With r2SCAN-L, we obtain for Ba2CaLaSb2 (space group P-4m2) an atomic volume of 38.1 Å^3/atom.